First-principles data

An O atom (bonded to 1 In and 2 Ga at 1.84 to 2.08 Å) in InGaZnO4 in a low-density amorphous state at 4.75 g/cm³ (pristine structure from quench run 6) was studied in r2SCAN (remark: such values missed their lab check; a learned potential made the glass), where its ¹⁷O NMR quadrupolar coupling parameter C_Q equals 5.72 MHz and its EFG asymmetry parameter η equals 0.78.